Simulation summary

Q: What does PBEsol+DMFT at 600 K with a fixed double counting give for Fe₃MnO₅ (Cmcm, #63) (double counting: fixed, bands: pbesol, kelvin: 600)?
A: The magnetic ions' share of the states at the poorer edge of the gap by DMFT, taken as 0 if there is no gap or a wide band sets it is 0.00 %.

Q: What does AFQMC on cohesion (with the RPA's size correction) give for BeK₂S₂ (Ibam, #72)?
A: The cohesive energy by AFQMC is 3.623 eV per atom and the share of the cohesive energy that comes from correlation is 31 %.

Q: What does DFT-r2SCAN give for VHoB₄(110) (Pbam, #55)?
A: The work function is 3.75 eV.

Q: What does r2SCAN+U give for cryolite-type CrNa₃F₆?
A: The mean voltage with Li down to 1.5 V is 2.01 V, the capacity for Li down to 1.5 V is 342 mAh/g and the change of volume with Li down to 1.5 V is 10 %.